DFT results

Calculations on CuFe2Zr3 (#123) with PET-OMat-S (machine-learned potential) yield a mean atomic volume of 16 A^3/atom.